Compound, System, Functional, Remark, Result
"amorphous mixed oxide of indium, gallium and zinc in the atomic proportions 1:1:4", "Zn atom (neighbours O at 1.92, 1.99, 2.06 and 2.16 Å; nearest metal Ga at 2.88 Å; 2.24 Å from the defect) at an O vacancy (charge +2; the missing O was bonded to 1 Ga and 3 Zn; nearest metals Zn at 2.2 Å, Zn at 2.4 Å, Ga at 2.4 Å, Zn at 2.6 Å and Ga at 3.1 Å)", LAK on r2SCAN geometries, such values missed their lab check; a learned potential made the glass, nuclear quadrupole coupling constant C_Q of ⁶⁷Zn 50.9 MHz; electric-field-gradient (EFG) asymmetry η 0.43
low-density a-InGaZnO4 model with ρ = 4.75 g·cm⁻³, "Zn atom (bonded to 5 O at 1.88 to 2.46 Å), undefected host, quenched structure no. 2", LAK on r2SCAN geometries, such values missed their lab check; a learned potential made the glass, nuclear quadrupole coupling constant C_Q of ⁶⁷Zn -28.7 MHz
amorphous In-Ga-Zn oxide (In:Ga:Zn = 1:3:6), "Zn atom (bonded to 4 O; 3.46 Å from the defect) at interstitial H (charge -1; as a hydroxyl; nearest metals Zn at 2.4 Å, Ga at 2.4 Å, Zn at 2.6 Å, Ga at 2.9 Å and Zn at 3.2 Å)", r2SCAN meta-GGA, "such values missed their lab check; a learned potential made the glass; it may ionize in a larger cell; metals trap two of the electrons, and in HSE06 such forms are almost never as stable as charge +1", nuclear quadrupole coupling constant C_Q of ⁶⁷Zn 14.2 MHz; electric-field-gradient (EFG) asymmetry η 0.22
amorphous In-Ga-Zn oxide (In:Ga:Zn = 2:2:1), "Zn atom (bonded to 4 O at 1.91 to 2.08 Å) (the 3rd highest in coupling of 3 such), defect-free, quenched sample 1", HSE06 on r2SCAN geometries, such values missed their lab check; a learned potential made the glass, nuclear quadrupole coupling constant C_Q of ⁶⁷Zn -24.0 MHz
"amorphous mixed oxide of indium, gallium and zinc in the atomic proportions 1:2:1", "Zn atom (bonded to 4 O; 3.99 Å from the defect) at an O vacancy (charge 0; the missing O was bonded to 3 Ga; nearest metals Ga at 1.6 Å, Ga at 1.6 Å, Ga at 2.4 Å, Ga at 3.2 Å and Zn at 3.4 Å)", LAK on r2SCAN geometries, such values missed their lab check; a learned potential made the glass, nuclear quadrupole coupling constant C_Q of ⁶⁷Zn -17.3 MHz
"amorphous mixed oxide of indium, gallium and zinc in the atomic proportions 1:1:2", "Zn atom (neighbours O at 2.01, 2.03 and 2.07 Å; H at 1.65 Å; nearest metal Zn at 2.63 Å; 1.65 Å from the defect) at an O vacancy holding one H (charge -1; as H on metal; the missing O was bonded to 1 In and 2 Zn; nearest metals Zn at 1.9 Å, Zn at 2.3 Å, Zn at 2.9 Å, In at 2.9 Å and Zn at 3.3 Å)", LAK on r2SCAN geometries, "such values missed their lab check; a learned potential made the glass; it may ionize in a larger cell; metals trap two of the electrons, and in HSE06 such forms are almost never as stable as charge +1; includes a lasting rearrangement of the glass", nuclear quadrupole coupling constant C_Q of ⁶⁷Zn 37.9 MHz; electric-field-gradient (EFG) asymmetry η 0.46
"gallium zinc oxide (amorphous, 1 Ga per 2 Zn)", "Zn atom (bonded to 4 O; 3.14 Å from the defect) at an O vacancy (charge +2; the missing O was bonded to 1 Ga and 3 Zn; nearest metals Ga at 2.1 Å, Zn at 2.2 Å, Zn at 2.4 Å, Zn at 3.1 Å and Zn at 3.1 Å)", r2SCAN meta-GGA, "such values missed their lab check; a learned potential made the glass; the sign means little, as η is near 1", nuclear quadrupole coupling constant C_Q of ⁶⁷Zn -20.0 MHz; electric-field-gradient (EFG) asymmetry η 0.93
"indium zinc oxide (amorphous, 1 In per 3 Zn)", "Zn atom (bonded to 5 O at 1.98 to 2.43 Å), undefected host, quenched structure no. 3", r2SCAN with semicore states, such values missed their lab check; a learned potential made the glass, nuclear quadrupole coupling constant C_Q of ⁶⁷Zn -21.3 MHz